DFT results

Task: estimate the PET-OMat-S (machine-learned potential) result for TmNiAs in F4̄3m.
Answer: lowest optical phonon at the zone centre (negative if imaginary) 172.5 cm⁻¹

Q: What does DFT (r2SCAN) give for nickeline (NiAs) in P6₃/mmc ((0001)-plane biaxial strain: -2.4%)?
A: The lowest optical phonon at the zone centre (negative if imaginary) is 142.6 cm⁻¹.

Q: What does PBE+D3 give for SnSiO₄ in Cmmm?
A: The lowest optical phonon at the zone centre (negative if imaginary) is 136.1 cm⁻¹.

Task: estimate the SevenNet-0 (machine-learned potential) result for In₇PAs₆ in R3m.
Answer: lowest optical phonon at the zone centre (negative if imaginary) 21.94 cm⁻¹

Q: What does DFT (PBEsol) give for MgSc₂GeO₆ in P2₁/c?
A: The lowest optical phonon at the zone centre (negative if imaginary) is 107.3 cm⁻¹, the mean electronic relative permittivity is 4.601 and the long-wavelength refractive index (mean over directions) is 2.145.

Q: What does DFT (PBEsol) give for Y₆InAlN₈ in C2/m?
A: The lowest optical phonon at the zone centre (negative if imaginary) is -31.16 cm⁻¹.

Q: What does PET-OMat-S (machine-learned potential) give for TaNbVN₃ in P6̄?
A: The lowest optical phonon at the zone centre (negative if imaginary) is 165.4 cm⁻¹.

Q: What does PET-MAD-S 1.6 (machine-learned potential) give for SiTi in Fm3̄m ((001)-plane biaxial strain: -1.5%)?
A: The lowest optical phonon at the zone centre (negative if imaginary) is 414.8 cm⁻¹.